First-principles data

Crystal	System	Functional	Remark	Result
the gas-phase abstraction WCl5 + CH3 → WCl4 + CH3Cl	-	transition-state theory with Eckart tunneling on CCSD(T)//ωB97X-D3(BJ)	not checked against measurements; strong spin-orbit coupling is left out; its basis overbinds saddles with such heavy atoms, so the barrier is probably too low	log₁₀[k$_{∞}$(100 °C)/(cm³ molec⁻¹ s⁻¹)] -14.5; log₁₀[k$_{∞}$(200 °C)/(cm³ molec⁻¹ s⁻¹)] -14.0; log₁₀[k$_{∞}$(300 °C)/(cm³ molec⁻¹ s⁻¹)] -13.6; log₁₀[k$_{∞}$(400 °C)/(cm³ molec⁻¹ s⁻¹)] -13.3
gas-phase reaction HfCp2Cl2 + SiH(NH2)3 → HfHCpCl2 + Si(NH2)3(cyclo[CHCHCHCHCH])	second reactant: a molecular model of a hydride on nitride; surface modeled: silicon nitride	transition-state theory with Eckart tunneling on PW6B95-D3(BJ)//ωB97X-D3(BJ)	not checked against measurements	log₁₀[k$_{∞}$(100 °C)/(cm³ molec⁻¹ s⁻¹)] -39.4; log₁₀[k$_{∞}$(200 °C)/(cm³ molec⁻¹ s⁻¹)] -34.5; log₁₀[k$_{∞}$(300 °C)/(cm³ molec⁻¹ s⁻¹)] -31.2; log₁₀[k$_{∞}$(400 °C)/(cm³ molec⁻¹ s⁻¹)] -28.9
InCl$_{3}$ + SiH$_{3}$ → InCl$_{2}$ + SiH$_{3}$Cl (abstraction, gas phase)	-	transition-state theory with Eckart tunneling on r2SCAN-D4//ωB97X-D3(BJ)	overstated, as the saddle lies below the reactants	log₁₀[k$_{∞}$(100 °C)/(cm³ molec⁻¹ s⁻¹)] -9.4; log₁₀[k$_{∞}$(200 °C)/(cm³ molec⁻¹ s⁻¹)] -9.6; log₁₀[k$_{∞}$(300 °C)/(cm³ molec⁻¹ s⁻¹)] -10.1; log₁₀[k$_{∞}$(400 °C)/(cm³ molec⁻¹ s⁻¹)] -10.4
the gas-phase oxidative addition Ni(CO)3 + H2 → NiH2(CO)3	-	transition-state theory with Eckart tunneling on r2SCAN-D4//ωB97X-D3(BJ)	the same calculation in ωB97M-V missed its lab check on rates; may be far slower at low pressure	log₁₀[k$_{∞}$(100 °C)/(cm³ molec⁻¹ s⁻¹)] -30.6; log₁₀[k$_{∞}$(200 °C)/(cm³ molec⁻¹ s⁻¹)] -26.6; log₁₀[k$_{∞}$(300 °C)/(cm³ molec⁻¹ s⁻¹)] -24.0; log₁₀[k$_{∞}$(400 °C)/(cm³ molec⁻¹ s⁻¹)] -22.1
the gas-phase reaction Al(CH3)3 + SiH(NH2)3 → AlH(CH3)2 + Si(CH3)(NH2)3	second reactant: a molecular model of a hydride on nitride; surface modeled: silicon nitride	transition-state theory with Eckart tunneling on CCSD(T)//ωB97X-D3(BJ)	not checked against measurements; the pair has a much lower bound form, so the molecule may stay on the site instead; another of the model's groups binds in the highest saddle, which may lie too low	log₁₀[k$_{∞}$(100 °C)/(cm³ molec⁻¹ s⁻¹)] -22.8; log₁₀[k$_{∞}$(200 °C)/(cm³ molec⁻¹ s⁻¹)] -21.4; log₁₀[k$_{∞}$(300 °C)/(cm³ molec⁻¹ s⁻¹)] -20.5; log₁₀[k$_{∞}$(400 °C)/(cm³ molec⁻¹ s⁻¹)] -19.8
the gas-phase ligand exchange Cu(Me-amd) + AlH3 → CuH + AlH2(Me-amd)	Me-amd: N,N'-dimethylacetamidinate	transition-state theory with Eckart tunneling on ωB97M-V//ωB97X-D3(BJ)	not checked against measurements; in ωB97M-V at 300 °C it's limited by collisions, so only an upper bound; overstated, as the saddle lies below the reactants; the pair may be trapped as a complex	log₁₀[k$_{∞}$(100 °C)/(cm³ molec⁻¹ s⁻¹)] -9.4; log₁₀[k$_{∞}$(200 °C)/(cm³ molec⁻¹ s⁻¹)] -9.3; log₁₀[k$_{∞}$(300 °C)/(cm³ molec⁻¹ s⁻¹)] -9.3; log₁₀[k$_{∞}$(400 °C)/(cm³ molec⁻¹ s⁻¹)] -9.2
gas-phase reaction Mo(cyclo[CH2CHCHCHCHCHCH])(CO)2 + B(OH)(OSiH3)2 → MoH(cyclo[CH2CHCHCHCHCHCH])(OB(OSiH3)2)(CO)2	second reactant: a molecular model of boron's hydroxyl; surface modeled: silica	transition-state theory with Eckart tunneling on PBE0-D3(BJ)//ωB97X-D3(BJ)	not checked against measurements	log₁₀[k$_{∞}$(100 °C)/(cm³ molec⁻¹ s⁻¹)] -16.5; log₁₀[k$_{∞}$(200 °C)/(cm³ molec⁻¹ s⁻¹)] -16.4; log₁₀[k$_{∞}$(300 °C)/(cm³ molec⁻¹ s⁻¹)] -16.4; log₁₀[k$_{∞}$(400 °C)/(cm³ molec⁻¹ s⁻¹)] -16.3
gas-phase reaction MoOCl4 + C6H5OH → Mo(OC6H5)(OH)Cl4	second reactant: a molecular model of a phenolic hydroxyl; surface modeled: an oxidised carbon mask, or a resist	transition-state theory with Eckart tunneling on PW6B95-D3(BJ)//ωB97X-D3(BJ)	not checked against measurements	log₁₀[k$_{∞}$(100 °C)/(cm³ molec⁻¹ s⁻¹)] -28.6; log₁₀[k$_{∞}$(200 °C)/(cm³ molec⁻¹ s⁻¹)] -25.9; log₁₀[k$_{∞}$(300 °C)/(cm³ molec⁻¹ s⁻¹)] -24.2; log₁₀[k$_{∞}$(400 °C)/(cm³ molec⁻¹ s⁻¹)] -22.9
gas-phase reaction HfCpCl3 + HOSiH2OSiH2OH → Hf(OSiH2OSiH2OH)Cl3 + CpH	second reactant: a molecular model of a pair of neighbouring silanols; surface modeled: silica	transition-state theory with Eckart tunneling on r2SCAN-D4//ωB97X-D3(BJ)	not checked against measurements; a proton relay through the neighboring OH wasn't searched, and can be far lower; another of the model's groups binds in the highest saddle, which may lie too low	log₁₀[k$_{∞}$(100 °C)/(cm³ molec⁻¹ s⁻¹)] -17.7; log₁₀[k$_{∞}$(200 °C)/(cm³ molec⁻¹ s⁻¹)] -17.6; log₁₀[k$_{∞}$(300 °C)/(cm³ molec⁻¹ s⁻¹)] -17.5; log₁₀[k$_{∞}$(400 °C)/(cm³ molec⁻¹ s⁻¹)] -17.4
the gas-phase oxygen transfer RhCl(CO)2 + N2O → RhOCl(CO)2 + N2	-	transition-state theory with Eckart tunneling on PW6B95-D3(BJ)//ωB97X-D3(BJ)	the same calculation in ωB97M-V missed its lab check on rates; needs a change of spin, so may be far slower	decadic logarithm of the infinite-pressure rate coefficient in cm³ s⁻¹ molecule⁻¹ for the singlet route at 100 °C -30.1; decadic logarithm of the infinite-pressure rate coefficient in cm³ s⁻¹ molecule⁻¹ for the singlet route at 200 °C -26.5; decadic logarithm of the infinite-pressure rate coefficient in cm³ s⁻¹ molecule⁻¹ for the singlet route at 300 °C -24.1; decadic logarithm of the infinite-pressure rate coefficient in cm³ s⁻¹ molecule⁻¹ for the singlet route at 400 °C -22.4
gas-phase formation of NbH(CH$_{3}$)$_{2}$Cl$_{2}$ and CH$_{3}$SiH$_{2}$SiH$_{3}$ from Nb(CH$_{3}$)$_{3}$Cl$_{2}$ and Si$_{2}$H$_{6}$ via ligand exchange	-	transition-state theory with Eckart tunneling on r2SCAN-D4//ωB97X-D3(BJ)	not checked against measurements	log₁₀[k$_{∞}$(100 °C)/(cm³ molec⁻¹ s⁻¹)] -31.5; log₁₀[k$_{∞}$(200 °C)/(cm³ molec⁻¹ s⁻¹)] -28.1; log₁₀[k$_{∞}$(300 °C)/(cm³ molec⁻¹ s⁻¹)] -25.9; log₁₀[k$_{∞}$(400 °C)/(cm³ molec⁻¹ s⁻¹)] -24.3
gas-phase reaction Si(CH3)3(OCH3) + cyclo[CH2SiH2CH2SiH2] → Si(CH3)3(CH2SiH2CH2SiH2OCH3)	second reactant: a molecular model of a carbosilane ring of two Si; surface modeled: a low-k organosilicate	transition-state theory with Eckart tunneling on PW6B95-D3(BJ)//ωB97X-D3(BJ)	not checked against measurements	log₁₀[k$_{∞}$(100 °C)/(cm³ molec⁻¹ s⁻¹)] -38.6; log₁₀[k$_{∞}$(200 °C)/(cm³ molec⁻¹ s⁻¹)] -33.9; log₁₀[k$_{∞}$(300 °C)/(cm³ molec⁻¹ s⁻¹)] -30.8; log₁₀[k$_{∞}$(400 °C)/(cm³ molec⁻¹ s⁻¹)] -28.6
vapor-phase abstraction reaction of NbBr$_{5}$ with hydrogen atoms producing NbBr$_{4}$ and HBr	-	transition-state theory with Eckart tunneling on ωB97M-V//ωB97X-D3(BJ)	not checked against measurements	log₁₀[k$_{∞}$(100 °C)/(cm³ molec⁻¹ s⁻¹)] -11.4; log₁₀[k$_{∞}$(200 °C)/(cm³ molec⁻¹ s⁻¹)] -11.0; log₁₀[k$_{∞}$(300 °C)/(cm³ molec⁻¹ s⁻¹)] -10.8; log₁₀[k$_{∞}$(400 °C)/(cm³ molec⁻¹ s⁻¹)] -10.6
gas-phase conversion of Zn(CH$_{3}$)$_{2}$ to Zn(CH$_{3}$)Cl via protonolysis by HCl with release of CH$_{4}$	-	transition-state theory with Eckart tunneling on ωB97M-V//ωB97X-D3(BJ)	this method missed its lab check on rates	log₁₀[k$_{∞}$(100 °C)/(cm³ molec⁻¹ s⁻¹)] -17.3; log₁₀[k$_{∞}$(200 °C)/(cm³ molec⁻¹ s⁻¹)] -16.3; log₁₀[k$_{∞}$(300 °C)/(cm³ molec⁻¹ s⁻¹)] -15.5; log₁₀[k$_{∞}$(400 °C)/(cm³ molec⁻¹ s⁻¹)] -15.0
gas-phase oxidative addition of Si$_{2}$H$_{6}$ to Ir(acac)(CO)$_{2}$ to give Ir(SiH$_{3}$)$_{2}$(acac)(CO)$_{2}$	acac: acetylacetonate	transition-state theory with Eckart tunneling on r2SCAN-D4//ωB97X-D3(BJ)	the same calculation in ωB97M-V missed its lab check on rates; may be far slower at low pressure	log₁₀[k$_{∞}$(100 °C)/(cm³ molec⁻¹ s⁻¹)] -25.1; log₁₀[k$_{∞}$(200 °C)/(cm³ molec⁻¹ s⁻¹)] -22.9; log₁₀[k$_{∞}$(300 °C)/(cm³ molec⁻¹ s⁻¹)] -21.4; log₁₀[k$_{∞}$(400 °C)/(cm³ molec⁻¹ s⁻¹)] -20.4
the gas-phase reaction MoO2Br2 + Si(OOH)(OSiH3)3 → MoO(OOSi(OSiH3)3)(OH)Br2	second reactant: a molecular model of a hydroperoxide; surface modeled: silica	transition-state theory with Eckart tunneling on ωB97M-V//ωB97X-D3(BJ)	not checked against measurements; another of the model's groups binds in the highest saddle, which may lie too low	log₁₀[k$_{∞}$(100 °C)/(cm³ molec⁻¹ s⁻¹)] -25.7; log₁₀[k$_{∞}$(200 °C)/(cm³ molec⁻¹ s⁻¹)] -24.0; log₁₀[k$_{∞}$(300 °C)/(cm³ molec⁻¹ s⁻¹)] -22.9; log₁₀[k$_{∞}$(400 °C)/(cm³ molec⁻¹ s⁻¹)] -22.0